Computed values

[DFT (r2SCAN)] NiMoF6 (space group Fm-3m): net spin moment = 0.50 μB per atom
[DFT (r2SCAN)] LiCrTi2O6 (space group I41/amd): net spin moment = 0.00 μB per atom
[vdW-DF-cx] Li2CuTaSe4 (space group I222): net spin moment = 0.00 μB per atom
[r2SCAN+rVV10] thallium indium diselenide (space group I-4m2): net spin moment = 0.00 μB per atom
[DFT (r2SCAN)] Li5FeN3 (space group C2/m): net spin moment = 0.00 μB per atom
[DFT-PBE] ScTi2Ga4 (space group I4/mmm): net spin moment = 0.00 μB per atom
[DFT (r2SCAN)] CsKLaTaO5 (space group P4/nmm): net spin moment = 0.00 μB per atom
[DFT-PBE] BaVO3 (space group P63/mmc): net spin moment = 0.04 μB per atom
[DFT (r2SCAN)] TiCuB (space group Pnma): net spin moment = 0.00 μB per atom
[DFT (r2SCAN)] ZrTi3Ni12 (space group Pnnm): net spin moment = 0.00 μB per atom
[DFT (r2SCAN)] D03 Fe3Ga (space group Fm-3m): net spin moment = 1.92 μB per atom
[DFT (r2SCAN)] Cu2CoO3 (space group Pmmn): net spin moment = 0.00 μB per atom
[r2SCAN+U] Pt2CrO6 (space group P42/mnm): net spin moment = 0.22 μB per atom
[DFT (r2SCAN)] Mo3Ru2B2C2 (space group R3m): net spin moment = 0.00 μB per atom
[DFT (r2SCAN)] gamma-Nb4N3: net spin moment = 0.00 μB per atom
[DFT (r2SCAN)] YSnF7 (space group P21): net spin moment = 0.00 μB per atom
[DFT (r2SCAN)] FeSnF5 (space group I4): net spin moment = 0.00 μB per atom
[DFT (r2SCAN)] SrBe(CN2)2 (space group Pbcn): net spin moment = 0.00 μB per atom
[DFT (r2SCAN)] half-Heusler MgNiSb: net spin moment = 0.00 μB per atom
[r2SCAN+rVV10] TlGeI3 (space group Pnma): net spin moment = 0.00 μB per atom
[DFT (r2SCAN)] Sr2PtCrO6 (space group P21/c): net spin moment = 0.20 μB per atom
[HSE06+D3] LiMnP (space group P4/nmm): net spin moment = 0.00 μB per atom
[DFT-PBEsol] Ba2CoSi2O7 (space group P-421m) (remark: the magnetic order is undecided): net spin moment = 0.00 μB per atom
[DFT-PBE] CsSnI3 (space group Pnma): net spin moment = 0.00 μB per atom
[DFT (r2SCAN)] Nb4CoP (space group P4/mcc): net spin moment = 0.00 μB per atom
[r2SCAN+D4] Sb2(NH3)NHCl12 (space group P1): net spin moment = 0.00 μB per atom
[DFT (r2SCAN)] Cs2AuAs (space group Cmcm): net spin moment = 0.00 μB per atom
[DFT (r2SCAN)] Nd2Th3O9 (space group I-4m2) (remark: 4f moments left out): net spin moment = 0.00 μB per atom
[DFT-PBE] CsCu3O4 (space group Cmmm): net spin moment = 0.00 μB per atom
[DFT-PBE] VMo2N3 (space group Pmn21): net spin moment = 0.00 μB per atom
[r2SCAN+U] Cs2VF7 (space group P4/nmm): net spin moment = 0.00 μB per atom
[r2SCAN+U] Sr2FeSnO6 (space group P21/c): net spin moment = 0.40 μB per atom